1. CdS (R3m), uniaxial ε_[1-100] = +3%, ε⊥ = 0: r²SCAN+rVV10 theoretical smallest direct gap 1.428 eV [experimental value: unstrained CdS (hexagonal, P63mc): band gap = 2.42 eV]